Calculated properties

(2×1)-reconstructed Si(100) surface with each dimer atom capped by a single H, band of the C-C stretch of CH bonded to two C (mixed with the bend of CH bonded to two C; the highest in wavenumber of 3 such; one mode per cell) at the reacting site after the step Si-H* + CoCp2 → Si-C5H5* + CoH(C5H5), lateral cell size 1.2 nm² | rev-vdW-DF2 (remark: not checked against measurements; the product may have lower forms) | surface-normal component of the infrared intensity per cell 0.1 km/mol
Q³ α-cristobalite SiO2(101) surface (4.9 SiOH nm⁻²), band of the bend of OH bonded to Hf and Si (one mode per cell) at the reacting site before the step O-HfCl3* + HCOOH → O-HfCl2(O2CH)* + HCl (earlier: HfCl4 binds at O-H and loses Cl as HCl), lateral cell size 1.6 nm² | rev-vdW-DF2 (remark: not checked against measurements) | surface-normal component of the infrared intensity per cell 110 km/mol